Simulation summary

orthorhombic CaYAlO₄ (Cmc2₁)
functional: DFT-r2SCAN
density: 4.64 g/cm^3
energy of cohesion: 6.52 eV atom⁻¹

rhombohedral NiMnCr₂O₆ (R3)
functional: DFT-r2SCAN
density: 5.51 g/cm^3
signed distance to the hull of all other phases (positive above): 30 meV atom⁻¹
energy of cohesion: 5.25 eV atom⁻¹

TlGa2ClF6 (Pc)
functional: DFT-r2SCAN
density: 5.38 g/cm^3
signed distance to the hull of all other phases (positive above): 23 meV atom⁻¹
energy of cohesion: 3.97 eV atom⁻¹

rhombohedral Ga₃VO₇ (R3m)
functional: DFT-HSE06
computed band gap: 5.00 eV